Simulation summary

compound & symmetry & case & theory & remark & result \\
\hline
nickel (Ni) & #225 & atomic sulfur adsorbed on the (111) surface, unreconstructed, with the A step (close-packed, with a square microfacet), on the vicinal (557) surface with terraces 12.0 Å wide, one S per 7.3 Å of step, with S in the terrace's middle, in an hcp hollow, bonded to 3 Ni of the terrace & RPBE on rescaled PBEsol geometries & - & local magnetic moment on S 0.1 μ_B \\
Ti & P63/mmc & S on Ti's site at the I2 stacking fault on (0001) & r2SCAN & this method probably overstates the magnetism & magnetic moment of the sulfur atom on the lattice site closest to the fault 0.00 μ_B \\